First-principles data

CuGa3As2Te2 (P-4m2), -0.5% biaxial strain in the (110) plane by DFT (LDA) -> strain energy Es 0.366 meV per atom, half-trace of the in-plane stress tensor (compression negative) -0.484 GPa
ordered Mg₀.₅Zn₀.₅O (No. 160), -2% biaxial strain in the (0001) plane by DFT (PBEsol) -> strain energy Es 8.004 meV per atom, half-trace of the in-plane stress tensor (compression negative) -5.296 GPa
ordered Sc₀.₅In₀.₅N (No. 166), -1.5% biaxial strain in the (0001) plane by DFT (PBEsol) -> strain energy Es 7.685 meV per atom, half-trace of the in-plane stress tensor (compression negative) -7.004 GPa
Ruddlesden-Popper Sr2TiO4 (I4/mmm), +1.5% biaxial strain in the (110) plane, other dimensions held by PET-OMAD-S (machine-learned potential) -> strain energy Es 5.704 meV per atom, half-trace of the in-plane stress tensor (compression negative) 4.364 GPa
ordered Si₀.₅Sn₀.₅ (No. 44), -4.5% uniaxial strain along [001], other dimensions held by DFT (r2SCAN) -> strain energy Es 17.66 meV per atom, uniaxial stress σ (positive in tension) -4.429 GPa
PbSe2 (I4/mcm), +1.5% uniaxial strain along [100] by DFT (PBEsol) -> strain energy Es 0.643 meV per atom, uniaxial stress σ (positive in tension) 0.525 GPa
ordered MgS₀.₅Se₀.₅ (No. 166), -0.5% biaxial strain in the (0001) plane by DFT (r2SCAN) -> strain energy Es 0.520 meV per atom, half-trace of the in-plane stress tensor (compression negative) -0.836 GPa
Ga₃P₂Sb (No. 119), +1.6% biaxial strain in the (001) plane by DFT (r2SCAN) -> strain energy Es 4.295 meV per atom, half-trace of the in-plane stress tensor (compression negative) 1.910 GPa
Nb2MoO8 (P1), +0.8% biaxial strain in the (001) plane by DFT (LDA) -> strain energy Es 1.440 meV per atom, half-trace of the in-plane stress tensor (compression negative) 2.076 GPa
YGe₃ (No. 63), +1% uniaxial strain along [010] by CHGNet 0.3.0 (machine-learned potential) -> strain energy Es 0.209 meV per atom, uniaxial stress σ (positive in tension) 0.350 GPa
elpasolite AlLiK₂H₆, +0.8% biaxial strain in the (001) plane by WC -> strain energy Es 0.202 meV per atom, half-trace of the in-plane stress tensor (compression negative) 0.487 GPa
smithsonite (ZnCO₃), -2% biaxial strain in the (11-20) plane by DFT (PBEsol) -> strain energy Es 5.205 meV per atom, half-trace of the in-plane stress tensor (compression negative) -4.623 GPa
Ni₅Ti (No. 65), -3% uniaxial strain along [001], other dimensions held by MEAM (force field) -> strain energy Es 8.999 meV per atom, uniaxial stress σ (positive in tension) -8.473 GPa
Al₂BPAs₂ (No. 156), +1% biaxial strain in the (0001) plane by DFT (LDA) -> strain energy Es 1.969 meV per atom, half-trace of the in-plane stress tensor (compression negative) 1.682 GPa
RuWVTa (No. 99), -1.5% uniaxial strain along [110] by PET-MAD-S 1.6 (machine-learned potential) -> strain energy Es 2.680 meV per atom, uniaxial stress σ (positive in tension) -3.721 GPa
L12 Mn₃Ge, +2.4% uniaxial strain along [001], other dimensions held by LAK (remark: doubtful) -> strain energy Es 1.860 meV per atom, uniaxial stress σ (positive in tension) 1.877 GPa
double perovskite WZnBa₂O₆, +2.4% biaxial strain in the (110) plane by DFT (PBEsol) -> strain energy Es 11.59 meV per atom, half-trace of the in-plane stress tensor (compression negative) 5.652 GPa
Zn2STe (R3m), +3.6% shear strain between [0001] and [1-100] by Stillinger-Weber (force field) -> strain energy Es 2.582 meV per atom, shear stress 0.948 GPa
α-WO₃ (No. 129), -3.6% biaxial strain in the (100) plane, other dimensions held by MS-PBEl -> strain energy Es 46.16 meV per atom, half-trace of the in-plane stress tensor (compression negative) -15.50 GPa
ordered InAs₀.₂₅P₀.₂₅Sb₀.₅ (No. 82), +1% uniaxial strain along [001] by DFT (r2SCAN) -> strain energy Es 0.458 meV per atom, uniaxial stress σ (positive in tension) 0.479 GPa
Al₂GaP₂As (No. 156), +1.5% biaxial strain in the (0001) plane by DFT (PBEsol) -> strain energy Es 4.975 meV per atom, half-trace of the in-plane stress tensor (compression negative) 2.549 GPa
MgBaB₂O₅ (No. 5), +1% biaxial strain in the (100) plane, other dimensions held by r2SCAN+D3(BJ) -> strain energy Es 1.188 meV per atom, half-trace of the in-plane stress tensor (compression negative) 1.438 GPa
delafossite CuYO₂ (No. 166), +1% biaxial strain in the (11-20) plane by MACE-MPA-0 (machine-learned potential) -> strain energy Es 2.280 meV per atom, half-trace of the in-plane stress tensor (compression negative) 2.289 GPa
ordered Mg₀.₂₅Zn₀.₇₅Se₀.₅Te₀.₅ (No. 156), -3.6% biaxial strain in the (0001) plane by vdW-DF-cx -> strain energy Es 20.45 meV per atom, half-trace of the in-plane stress tensor (compression negative) -3.568 GPa
Al₂B₃N₅ (No. 160), -2.25% biaxial strain in the (0001) plane by r2SCAN+D3(BJ) -> strain energy Es 17.44 meV per atom, half-trace of the in-plane stress tensor (compression negative) -17.06 GPa
ZnGaInO₄ (No. 160), +4.5% shear strain between [0001] and [11-20] by BLYP -> strain energy Es 4.615 meV per atom, shear stress 2.600 GPa
rock-salt CaSe, +0.5% uniaxial strain along [111] by PET-OMat-S (machine-learned potential) -> strain energy Es 0.139 meV per atom, uniaxial stress σ (positive in tension) 0.341 GPa
ZnBeSe₂ (No. 156), -1.5% uniaxial strain along [0001] by OFR2 -> strain energy Es 2.041 meV per atom, uniaxial stress σ (positive in tension) -2.130 GPa
Y₂SSe₂ (No. 71), -3% biaxial strain in the (100) plane by PET-OMAD-S (machine-learned potential) -> strain energy Es 20.02 meV per atom, half-trace of the in-plane stress tensor (compression negative) -4.292 GPa
CuHg2BS4 (I-4), -0.75% uniaxial strain along [100] by DFT (PBEsol) -> strain energy Es 0.185 meV per atom, uniaxial stress σ (positive in tension) -0.420 GPa
Zr₂Se (No. 194), +1.5% biaxial strain in the (11-20) plane, other dimensions held by PET-MAD-S 1.6 (machine-learned potential) -> strain energy Es 7.526 meV per atom, half-trace of the in-plane stress tensor (compression negative) 3.630 GPa
CaF₂ (No. 225), +3% biaxial strain in the (110) plane by DFT (r2SCAN) -> strain energy Es 10.83 meV per atom, half-trace of the in-plane stress tensor (compression negative) 4.142 GPa